Calculated properties

r²SCAN+rVV10 predicts that Rb₃Y₃NbS₈ (space group R3̄m) has a mean electron effective mass of 2.20 m_e.
r²SCAN+rVV10 gives RbPbPS₄ (space group Pnma) a mean electron effective mass of 0.81 m_e.